When Sr₂TeCl₂ (P3̄m1) is calculated with DFT (PBEsol) (remark: doubtful), the hole mass (harmonic mean over directions) is 0.738 m_e.

When Be₂CdS₂Se (C222) is calculated with DD-PBE0, the computed band gap is 2.3 eV.

When Rb₂NaCaF₆ (rubidium sodium calcium fluoride) (Fm3̄m) (at 6 GPa) is calculated with DFT (PBEsol) (remark: without LO-TO splitting), the top optical phonon is 486 cm-1.

We ran r2SCAN+SOC on MnV₃P₂ (manganese vanadium phosphide) (I4mm) and found that its net moment is 0.7 μB/atom.